Computed values

| Compound | Space group | System | Method | Remark | Result |
|---|---|---|---|---|---|
| amorphous InGaZnO4 with 6.9 OH groups/nm² | - | surface Ga atom (bonded to 4 O, and to O of the adsorbate; 2.6 Å below the adsorbate-free surface's top heavy atom) beside intact adsorbed EtOH, coverage 0.86 per nm² | HSE06 ΔSCF on r2SCAN+rVV10 geometries | its lab check passed, but had no case like this; one small patch, and a learned potential made the glass; the surface is metastable, as it has a lower form; its calibration, in a metal, may not carry over | Ga 2p3/2 core ionization energy (relative to the vacuum level of the surface with no adsorbate, calibrated using one experimental peak) 1122.38 eV |
| bixbyite In2O3 | Ia-3 | C on O's site next to F on O's site, charge -1 | r2SCAN | such values missed their lab check | initial-state ΔBE(O 1s) vs. defect-free crystal (single atom at r = 4.0 Å from defect center) -0.09 eV; initial-state ΔBE(O 1s) vs. defect-free crystal (single atom at r = 4.2 Å from defect center) -0.11 eV; initial-state ΔBE(O 1s) vs. defect-free crystal (single atom at r = 4.4 Å from defect center) -0.55 eV; initial-state ΔBE(O 1s) vs. defect-free crystal (single atom at r = 4.5 Å from defect center) -0.52 eV |
| Si(111)–SiO2 interface | - | mean line of the regular Si atoms inside the Si in a stack | r2SCAN ΔSCF on HSE06 geometries | one small model of the interface | Si 2p BE (vs. Si VBM, calibrated to one measured line) 99.30 eV |
| hydrogenated amorphous SiC with 42 atomic percent hydrogen (simulated as Si40C44H60) | - | reaction Si-H + HCl → Si-Cl + H2 of one molecule with one Si-H bond, at one 1.49 Å bond picked for a low transition state and for a low product, with the attacked Si bonded to 1 H and 3 C, and the leaving H to 1 Si | transition-state theory on r2SCAN+rVV10 | not checked against measurements; the glass is a bond-switching model; no tunnelling or back reaction | base-10 logarithm of the ZPE-inclusive rate prefactor in s⁻¹ at 900 °C 13.3 |
| orthorhombic Pca2₁ HfO2 | - | (111) film at -3% biaxial strain, uniform polarization reversal with the polar and spacer layers swapping roles | LDA | not checked against measurements | energy barrier for polarization reversal 48.5 meV per formula unit; Ps = ΔP/2 along the c axis 62.5 μC cm⁻² |
| decomposition of adsorbed MoO(NH)Cl to adsorbed MoOCl and NH over the Mo/N-terminated (001) surface of β-Mo2N | - | - | harmonic transition-state theory on rev-vdW-DF2 | this method missed its lab check on barriers | log10 of the rate constant of the forward reaction in s⁻¹ at 200 °C 3.6; log10 of the rate constant of the forward reaction in s⁻¹ at 300 °C 5.2; log10 of the rate constant of the forward reaction in s⁻¹ at 400 °C 6.3; log10 of the reverse reaction rate per site in s⁻¹ at unit coverages and 300 °C 1.1 |
| gaseous Sn(O2CH) | - | name: (formato)tin | ωB97M-V//ωB97X-D3(BJ) | spin-contaminated | energy change of the anion on optimisation from the neutral geometry to a rearranged minimum -0.43 eV |
| HfO2/SiO2 on Si(001) | - | O atom (bonded to 3 Hf at 1.97 to 2.27 Å; 3.6 Å into the amorphous HfO2 from the SiO2/HfO2 interface nearest the channel's lower face) in a stack | r2SCAN ΔSCF on HSE06 geometries | atoms' shifts narrowly missed their lab check; one small model of the interface; a final state kept from drawing electrons into an empty level; includes this model's interface dipole | O 1s core-level shift relative to the mean binding energy inside the amorphous SiO2 on the channel's top face -1.38 eV |